At the r²SCAN level, MgRh4Al3 [Im-3m] shows a mass per unit volume of 7.95 g/cm^3, a ΔE vs. competing phases of 0 meV per atom and a density of states at the Fermi level of 0.18 per eV per atom.
According to HSE, PbTi(BO3)2 [R-3] has a V/N of 11.4 Å^3/atom.
According to DD-r2SCANH with spin-orbit coupling, Tl2(BH4)Cl [R3m] has a calculated energy band gap of 4.50 eV.
At the r²SCAN level, ordered In0.625Ga0.375 [I4/mcm] shows a mass per unit volume of 6.88 g/cm^3, a crystal binding energy relative to isolated atoms of 2.49 eV per atom and a density of states at the Fermi level of 0.40 per eV per atom.
According to r²SCAN, CaTaN2 [Fd-3m] has a calculated energy band gap of 0.00 eV.
At the r²SCAN level, Pd7Ag4Ge6 [Im-3m] shows a mass per unit volume of 9.70 g/cm^3, a ΔE vs. competing phases of 104 meV per atom, a crystal binding energy relative to isolated atoms of 3.97 eV per atom and a density of states at the Fermi level of 0.38 per eV per atom.
At the r²SCAN level, BeGeO3 [Cc] shows a total (electronic + ionic) dielectric constant of 6.4.
At the optB86b-vdW level, InGeBr3 [R-3] shows a calculated energy band gap of 2.44 eV.
According to r²SCAN, LiDyTi2O6 [R3] (remark: without LO-TO splitting) has a maximum zone-center phonon frequency (no LO-TO splitting) of 819 cm^-1.
According to r²SCAN, OsAsTe [P2_1/c] has an E_form of -0.27 eV per atom.
At the r2SCAN, averaged at 300 K level, LiNbN2 [P6_3/mmc] shows an average effective mass of holes of 0.71 mₑ.
At the r²SCAN level, Ba2PtH6 [Fm-3m] shows a V/N of 14.9 Å^3/atom.
At the HSE level, lutetium oxyfluoride (LuOF) [R-3m] shows a calculated minimum direct band gap of 6.53 eV.
According to r²SCAN, RbSr2Ta3O10 [P4/mmm] has an electronic contribution to the dielectric constant from r2SCAN of 3.82.
At the r2SCAN+rVV10 level, LuB3O6 [Ibam] shows a V/N of 9.4 Å^3/atom.
At the GGA-PBE level, CaPd4In3 [Im-3m] shows a mass per unit volume of 8.97 g/cm^3, a ΔE vs. competing phases of 22 meV per atom, a crystal binding energy relative to isolated atoms of 3.53 eV per atom and a density of states at the Fermi level of 0.45 per eV per atom.
According to r2SCAN+rVV10, Re4Al11 [P-1] has a net magnetization of 0.00 μ_B/atom.
According to r2SCAN+D4, hafnium nitride chloride (HfNCl) [R-3m] has a conduction-band effective mass of 0.89 mₑ.
According to r²SCAN, tantalum diselenide (TaSe2) [C2/m] has a net magnetization of 0.00 μ_B/atom.
At the HSE level, LiLaSe2 [I4_1/amd] shows a calculated energy band gap of 2.46 eV.
At the r2SCAN+rVV10 level, KB2F7 [C2] shows a ΔE vs. competing phases of 21 meV per atom.
According to r²SCAN, cubic CaHfF6 has a calculated energy band gap of 8.25 eV.
At the r2SCAN+U level, MnCrO3 [P-1] shows a calculated minimum direct band gap of 1.44 eV.
According to r²SCAN, PdAlO2 [R-3m] has a ρph(300 K) along the best-conducting direction (r2SCAN) of 2.88 μΩ·cm, a r2SCAN electrical resistivity anisotropy ratio (max/min) of 20.73, a phonon contribution to the electrical resistivity at 77 K (Ziman formula) of 0.55 μΩ·cm, a phonon-limited (1/ρ)(dρ/dT) at T = 300 K from r2SCAN of 0.42 % per K, a τ_Drude (300 K, r2SCAN) of 71.1 fs and an unscreened plasma frequency ωp from the r²SCAN functional of 4.04 eV.
According to r²SCAN, MgCuIn [F-43m] has a lowest principal plasma energy of 8.10 eV, a solar absorption efficiency of a flat surface of 20 %, a plasmonic figure of merit −ε′/ε″ at 250 nm of 1.63, an optical reflectivity at a wavelength of 250 nm of 67 % and a light transmittance τv of a layer of thickness 10 nm under daylight illumination of 60 %.
At the r2SCAN, of the electrons alone, at long wavelengths level, K2WSe4 [Pnma] shows a refractive index anisotropy (Δn) of 0.154 and a RI of 2.244.
At the linear response in r2SCAN level, Y2AlSi3 [Imm2] shows an electron-phonon mass enhancement parameter λ at the r2SCAN level of 0.53.
According to r²SCAN, SnBi [P-3m1] has a net magnetization of 0.00 μ_B/atom.
According to isotropic Eliashberg theory in PBEsol, B19 AuCd [Pmma] has an isotropic Eliashberg Tc of 0.0 K.
At the at 1064 nm, r2SCAN carried to HSE06's gap by Miller's rule level, KSnH3 [R3m] (wavelength: 1064) shows a d_eff (1064 nm, best phase-matching direction) of 0.00 pm/V, a phase-matched second-harmonic figure of merit d_eff²/n³ at a fundamental wavelength of 1064 nm of 0.00 pm²/V², a d_powder(1064 nm) of 5.49 pm/V and a maximum SHG coefficient d for parallel pump and harmonic polarizations at 1064 nm of 7.16 pm/V.
At the linear response in PBEsol level, Nb3AuB4 [P-6m2] shows an electron-phonon coupling constant λ of 0.61.
According to r²SCAN, ScCoSb [Pnma] has a maximum local moment m_max of 1.23 Bohr magnetons, a spontaneous magnetization of 0.21 T, an absolute DOS spin polarization at EF of 8 % and an energy by which FM order is favored over the best competing order of 40 meV per magnetic atom.